DFT results

Within SevenNet-0 (machine-learned potential), BaTiPb2O6 (F-43m) is found to have a volume per atom of 14.3 Å³/atom.